Calculated properties

Compound & Symmetry & Functional & Result & experiment \\
\hline
rhombohedral In$_{2}$O$_{6}$SnZn & #146 & r2SCAN meta-GGA & density 7.02 g/cc; decomposition energy (negative if stable) 40 meV/atom; atomisation energy per atom 4.40 eV atom⁻¹ & - \\
orthorhombic Be$_{2}$CdSe$_{3}$ & #36 & r2SCAN+rVV10 & density 5.04 g/cc; decomposition energy (negative if stable) 19 meV/atom; atomisation energy per atom 3.71 eV atom⁻¹ & - \\
SrAuAs & P63/mmc & r2SCAN meta-GGA & density 8.03 g/cc; decomposition energy (negative if stable) -119 meV/atom; atomisation energy per atom 3.75 eV atom⁻¹; Fermi-level density of states 0.03 per eV per atom & - \\
rhombohedral Ir$_{8}$Sr$_{3}$Y & #160 & r2SCAN meta-GGA & density 13.97 g/cc; decomposition energy (negative if stable) 41 meV/atom; atomisation energy per atom 6.00 eV atom⁻¹; Fermi-level density of states 0.72 per eV per atom & - \\
CsGdSiS4 & P212121 & r2SCAN meta-GGA & density 3.84 g/cc; decomposition energy (negative if stable) -50 meV/atom; atomisation energy per atom 4.69 eV atom⁻¹ & CsGdSiS4 (orthorhombic): density = 3.922 g/cm³ (X-ray density) \\
rhombohedral Na$_{5}$Sn$_{2}$ & #166 & r2SCAN meta-GGA & density 3.11 g/cc; decomposition energy (negative if stable) -1 meV/atom; atomisation energy per atom 1.94 eV atom⁻¹; Fermi-level density of states 0.25 per eV per atom & - \\
hexagonal B$_{4}$TaZr & #191 & r2SCAN meta-GGA & density 9.05 g/cc; decomposition energy (negative if stable) 13 meV/atom; atomisation energy per atom 7.29 eV atom⁻¹; Fermi-level density of states 0.21 per eV per atom & - \\
tetragonal ordered MgGe$_{0.5}$Si$_{0.5}$N$_{2}$ & #82 & r2SCAN meta-GGA & density 3.83 g/cc; decomposition energy (negative if stable) 32 meV/atom; atomisation energy per atom 4.90 eV atom⁻¹ & - \\
CuPt-ordered InSb$_{0.5}$As$_{0.5}$ & #160 & r2SCAN meta-GGA & density 5.56 g/cc; decomposition energy (negative if stable) 29 meV/atom; atomisation energy per atom 2.84 eV atom⁻¹; Fermi-level density of states 0.01 per eV per atom & - \\
Sc3AlN & Pm-3m & r2SCAN meta-GGA & density 3.42 g/cc; decomposition energy (negative if stable) -80 meV/atom; atomisation energy per atom 5.28 eV atom⁻¹; Fermi-level density of states 0.48 per eV per atom & - \\
rhombohedral LaS$_{2}$Tl & #166 & r2SCAN meta-GGA & density 5.75 g/cc; decomposition energy (negative if stable) -3 meV/atom; atomisation energy per atom 4.73 eV atom⁻¹ & - \\
delafossite CuLaO$_{2}$ & #166 & r2SCAN+rVV10 & density 5.43 g/cc; decomposition energy (negative if stable) 55 meV/atom; atomisation energy per atom 6.01 eV atom⁻¹ & - \\
tetragonal CsLiO$_{2}$Zn & #119 & r2SCAN+rVV10 & density 5.27 g/cc; decomposition energy (negative if stable) -31 meV/atom; atomisation energy per atom 3.67 eV atom⁻¹ & - \\
monoclinic Mn$_{3}$Ni$_{2}$O$_{8}$ & #12 & r2SCAN+U & density 5.26 g/cc; decomposition energy (negative if stable) 29 meV/atom & - \\
orthorhombic HgLa$_{3}$O$_{2}$ & #71 & r2SCAN meta-GGA & density 7.69 g/cc; decomposition energy (negative if stable) 9 meV/atom; atomisation energy per atom 5.24 eV atom⁻¹; Fermi-level density of states 0.56 per eV per atom & - \\
tetragonal ordered Mg$_{0.2}$Hg$_{0.8}$Te & #119 & r2SCAN meta-GGA & density 6.92 g/cc; decomposition energy (negative if stable) 6 meV/atom; atomisation energy per atom 1.86 eV atom⁻¹ & - \\